Within PET-OMat-S (machine-learned potential), a rock-salt YSb(001) slab (t_film = 12.2 Å) is found to have a surface energy of 0.52 J m⁻².
Within PBEsol+D3, a Sr2TeH2(100) slab (I4/mmm, No. 139) (t_film = 12.3 Å) (remark: doubtful: it includes the strain energy of another functional's geometry) is found to have a surface energy of 1.00 J m⁻².
an Al2BPAs2(11-20) slab (P3m1, No. 156) (t_film = 5.6 Å) was studied in vdW-DF (remark: doubtful: it includes the strain energy of another functional's geometry), where its surface energy equals 0.48 J m⁻².
a GaAuZr(11-20) slab (P63mc, No. 186) (t_film = 8.7 Å) was studied in HSE06 (remark: doubtful: it includes the strain energy of another functional's geometry), where its surface energy equals 1.93 J m⁻².
Within MS0, the (110) surface of Ta2VFe (Fm-3m) (10.8 Å film) (remark: doubtful: it includes the strain energy of another functional's geometry) is found to have a surface energy of 2.86 J m⁻².
Within HSE06, a GaNiRuMn(110) slab (F-43m, No. 216) (t_film = 6.2 Å) (remark: doubtful: it includes the strain energy of another functional's geometry) is found to have a surface energy of 1.88 J m⁻².
Within r²SCAN, a Hf2CSe(11-20) slab (R3m, No. 160) (t_film = 8.4 Å) is found to have a surface energy of 2.12 J m⁻².
Within PBEsol, a Zr3Y(0001) slab (P63/mmc, No. 194) (t_film = 5.2 Å) is found to have a surface energy of 1.34 J m⁻².
a Ga4Co3Mn(110) slab (P4/mmm, No. 123) (t_film = 7.9 Å) was studied in HSEsol (remark: doubtful: it includes the strain energy of another functional's geometry), where its surface energy equals 1.28 J m⁻².
The (0001) surface of Au2Ag3 (R-3m) (11.8 Å film) was studied in PET-MAD-S 1.6 (machine-learned potential), where its surface energy equals 1.02 J m⁻².
a RhFeS4(001) slab (P21/c, No. 14) (t_film = 11.0 Å) was studied in r2SCAN+rVV10 (remark: doubtful: it includes the strain energy of another functional's geometry), where its surface energy equals 0.79 J m⁻².
Within PET-OMAD-S (machine-learned potential), a V2Ti3C5(010) slab (C2/m, No. 12) (t_film = 8.4 Å) is found to have a surface energy of 1.74 J m⁻².
a RhLaMgSi2(100) slab (I-4m2, No. 119) (t_film = 6.2 Å) was studied in r²SCAN, where its surface energy equals 1.51 J m⁻².
Within optB86b-vdW, an Al2NiRu2(110) slab (I4mm, No. 107) (t_film = 4.2 Å) (remark: doubtful: it includes the strain energy of another functional's geometry) is found to have a surface energy of 2.30 J m⁻².
Within PET-MAD-S 1.6 (machine-learned potential), a RbBrF2(11-20) slab (R-3m, No. 166) (t_film = 4.6 Å) is found to have a surface energy of 0.16 J m⁻².
Within HSEsol, a FeNb8(010) slab (Fmmm, No. 69) (t_film = 9.7 Å) (remark: doubtful: it includes the strain energy of another functional's geometry) is found to have a surface energy of 2.62 J m⁻².
The (001) surface of PuB12 (Fm-3m) (3.7 Å film) was studied in r²SCAN (remark: doubtful: it includes the strain energy of another functional's geometry), where its surface energy equals 3.91 J m⁻².
a FeScSi(100) slab (I4/mmm, No. 139) (t_film = 5.8 Å) was studied in PBEsol, where its surface energy equals 2.30 J m⁻².
Within vdW-DF2, the (100) surface of ZrTiZnGa (I-4m2) (8.3 Å film) (remark: doubtful: it includes the strain energy of another functional's geometry) is found to have a surface energy of 1.19 J m⁻².
Within TM, an InAu2Mg3(110) slab (Pmc21, No. 26) (t_film = 11.9 Å) (remark: doubtful: it includes the strain energy of another functional's geometry) is found to have a surface energy of 1.24 J m⁻².
a Zn4AuCa5(110) slab (P4/mmm, No. 123) (t_film = 10.2 Å) was studied in PBEsol, where its surface energy equals 0.74 J m⁻².
The (110) surface of HfZr4Zn (P4/mmm) (4.4 Å film) was studied in r²SCAN, where its surface energy equals 1.54 J m⁻².
a SnNi2Tb2(100) slab (P4/mbm, No. 127) (t_film = 7.2 Å) was studied in PBEsol+SOC, where its surface energy equals 1.48 J m⁻².
Within HISS, an AlLiTe2(110) slab (I-42d, No. 122) (t_film = 11.2 Å) (remark: doubtful: it includes the strain energy of another functional's geometry) is found to have a surface energy of 0.40 J m⁻².
Within HISS, the (110) surface of TaPd (P4/mmm) (3.9 Å film) (remark: doubtful: it includes the strain energy of another functional's geometry) is found to have a surface energy of 2.43 J m⁻².
Within HSE06, a CuScOS(101) slab (P4/nmm, No. 129) (t_film = 6.6 Å) (remark: doubtful: it includes the strain energy of another functional's geometry) is found to have a surface energy of 0.29 J m⁻².
Within PET-OMat-S+D3(BJ) (machine-learned potential), a CoSrAsO6(11-20) slab (P312, No. 149) (t_film = 9.7 Å) is found to have a surface energy of 0.80 J m⁻².
The (001) surface of ScIrGa2 (P21/m) (4.8 Å film) was studied in r2SCAN+SOC, where its surface energy equals 1.39 J m⁻².
Within HSE06, a NbCa2N3(110) slab (C2/c, No. 15) (t_film = 10.8 Å) is found to have a surface energy of 1.27 J m⁻².
Within optB88-vdW, a Sr2CN2F2(11-20) slab (P-3m1, No. 164) (t_film = 10.0 Å) (remark: doubtful: it includes the strain energy of another functional's geometry) is found to have a surface energy of 0.75 J m⁻².
Within PBEsol, a gamma′-AlNi3(311) slab (Pm-3m, No. 221) (t_film = 5.3 Å) is found to have a surface energy of 2.67 J m⁻².
Within SCAN+rVV10, a Ca3STe2(11-20) slab (P-3m1, No. 164) (t_film = 4.3 Å) (remark: doubtful: it includes the strain energy of another functional's geometry) is found to have a surface energy of 0.67 J m⁻².